Calculated properties

Cd₃Se₂Te (space group Immm); DFT (PBEsol); D_calc: 7.184 g cm⁻³; average nearest-neighbour interatomic distance: 2.808 Å; lattice parameter a: 4.031 Å; b-axis length: 5.802 Å; unit-cell edge length c: 12.31 Å; avg. NN distance at the Cd site (6 neighbors): 2.887 Å